Q: What does r²SCAN give for the (001) surface of LiAl(CN2)2 (Pbcn)?
A: The surface energy is 0.6 J/m2.

Task: estimate the r2SCAN+rVV10 result for the (110) surface of NaIn5Te8 (I-4m2).
Answer: surface energy 0.4 J/m2

Q: What does r2SCAN+rVV10 give for CdSeS (P213) (temperature: 300)?
A: The lattice thermal conductivity in its best direction at 300 K by the Boltzmann equation in r2SCAN is 2.09 W/(m K), the mean lattice thermal conductivity with one isotope of each element at 300 K by the Boltzmann equation in r2SCAN is 2.11 W/(m K), the share of the heat-carrying phonons' scattering that is by four-phonon collisions at 300 K by the Boltzmann equation in r2SCAN is 11.0 %, the free path beyond which half of the heat is carried at 300 K by the Boltzmann equation in r2SCAN is 27.0 nm, the lattice thermal conductivity along a at 300 K by the Boltzmann equation in r2SCAN is 2.09 W/(m K) and the lattice thermal conductivity along b at 300 K by the Boltzmann equation in r2SCAN is 2.09 W/(m K).

Q: What does full matrix elements in PBEsol, on HSE06's bands give for tetragonal Cu2 Hf1 Te4 Zn1 (P-42m, #111) (carriers: holes)?
A: The hole mobility from full matrix elements is 270 cm²/(V s).

Task: estimate the HSE06 result for orthorhombic Ba1 Cu2 Sn1 Te4 (Ama2, #40).
Answer: computed band gap 1.0 eV

Task: estimate the r²SCAN result for monoclinic O8 Pd3 Sn1 (C2/m, #12).
Answer: bulk modulus 47 GPa

Q: What does a photodiode's simulation (drift-diffusion, with HSE06's gap and carriers and r2SCAN+rVV10's spectrum) give for rhombohedral Bi2 Pb1 S4 (R-3m, #166) (wavelength: 940, thickness: 800, diameter: 10, bias: 2.8, gap: HSE06, bands: hse06)?
A: The photodiode bandwidth is 12.95 GHz, the quantum efficiency at 940 nm is 57 %, the bandwidth-efficiency product is 7.36 GHz and the saturation current density is 15486.4 A/cm².

Task: estimate the r2SCAN+rVV10 result for monoclinic As1 Ir1 Mg1 (C2/m, #12).
Answer: volume 17 Å³/atom

Q: What does r²SCAN give for tetragonal B1 Ga1 Ge2 O12 Si2 Tl2 (I4<sub>1</sub>, #80)?
A: The density is 5.07 g/cm³, the energy above competing phases is 15 meV/atom and the cohesive energy is 5.39 eV/atom.

Q: What does r2SCAN+rVV10 give for the (110) face of orthorhombic As1 Cd1 Sb1 (I2<sub>1</sub>2<sub>1</sub>2<sub>1</sub>, #24)?
A: The surface energy is 0.6 J/m2.

Task: estimate the r²SCAN result for tetragonal Ga1 Ge2 Os2 (P-4c2, #116).
Answer: volume 16 Å³/atom

Task: estimate the GGA-PBEsol result for V6ON5 (P-62m).
Answer: net moment 0.0 μB/atom

Task: estimate the GGA-PBEsol result for LuHf3Be4Ge4 (P-6m2).
Answer: bulk modulus 134 GPa

Q: What does r2SCAN+rVV10 give for Pb3Sn (P63/mmc)?
A: The shear modulus is 9 GPa and the Young's modulus is 26 GPa.

Q: What does r²SCAN give for the (021) face of orthorhombic Hf2 Mo1 Sn3 Ta6 (Cccm, #66)?
A: The surface energy is 1.9 J/m2.

Q: What does r2SCAN, from the Fermi surface give for cubic Ni1 O1 Pd2 Ti3 (Fd-3m, #227)?
A: The mean plasma frequency is 2.50 eV.